Formula & Symmetry & Method & Volume [Å³ per atom] \\
\hline
InAl$_2$N$_2$As & P3m1 & PBEsol & 15.0 \\
In$_3$V$_3$N$_8$ & Pm & PBEsol & 14.7 \\